Simulation summary

1. tetragonal CaSnO$_{3}$ (#127): r2SCANh calculated bandgap 3.68 eV [experimental value: CaSnO3 (orthorhombic perovskite, Pnma): band gap = 4.4 eV]
2. ScFe2Ga4 (I4/mmm), at 6 GPa: MS1 calculated bandgap 0.00 eV